Computed values

Within DFT (r2SCAN), Sc3Pd2Ni (P4/mmm) (-3% uniaxial strain along [110], other dimensions held) (remark: without LO-TO splitting) is found to have a highest phonon wavenumber at q = 0 (without LO–TO splitting) of 252 1/cm. Within DFT (PBEsol), Zr3TaN4 (Pmm2) (remark: without LO-TO splitting) is found to have a highest phonon wavenumber at q = 0 (without LO–TO splitting) of 662 1/cm. CaGeF6 (Fm-3m) was studied in SevenNet-l3i5+D3(BJ) (machine-learned potential) (remark: without LO-TO splitting), where its highest phonon wavenumber at q = 0 (without LO–TO splitting) equals 645 1/cm. ZrRuNiZn (F-43m) was studied in DFT (PBEsol) (remark: without LO-TO splitting), where its highest phonon wavenumber at q = 0 (without LO–TO splitting) equals 212 1/cm. Ag2AuTlTiO4 (P-42m) was studied in DFT (PBEsol) (remark: without LO-TO splitting), where its highest phonon wavenumber at q = 0 (without LO–TO splitting) equals 588 1/cm. Within r2SCAN+D3(BJ), AuNO2F6 (P2/m) (P = 0.5 GPa) (remark: without LO-TO splitting) is found to have a highest phonon wavenumber at q = 0 (without LO–TO splitting) of 2444 1/cm. Within SevenNet-0 (machine-learned potential), EuAgTeF (P4/nmm) (remark: without LO-TO splitting) is found to have a highest phonon wavenumber at q = 0 (without LO–TO splitting) of 241 1/cm. Within hybrid DFT (HSE06), SrLaO4 (Cm) (ε_biax = +2.25% in the (100) plane) (remark: without LO-TO splitting) is found to have a highest phonon wavenumber at q = 0 (without LO–TO splitting) of 1210 1/cm. Within MACE-MPA-0 (machine-learned potential), cadmium tin diphosphide chalcopyrite ([001], [100] shear strain component = +6.75%) (remark: without LO-TO splitting) is found to have a highest phonon wavenumber at q = 0 (without LO–TO splitting) of 317 1/cm. Within DFT (PBEsol), TaPd6In (P4/mmm) (remark: without LO-TO splitting) is found to have a highest phonon wavenumber at q = 0 (without LO–TO splitting) of 216 1/cm. Within rVV10, PbCdS2 (Amm2) (remark: without LO-TO splitting) is found to have a highest phonon wavenumber at q = 0 (without LO–TO splitting) of 229 1/cm. Ga3Al2AsSb4 (Imm2) was studied in DFT (r2SCAN) (remark: without LO-TO splitting), where its highest phonon wavenumber at q = 0 (without LO–TO splitting) equals 346 1/cm.